Calculated properties

Cr3O4(OH)2 (C2/m, no. 12) was studied in DFT (r2SCAN), where its volume equals 8.5 Å³ per atom.
Within DFT (r2SCAN), Mn2CoSn (F-43m, no. 216) is found to have a volume of 14.7 Å³ per atom.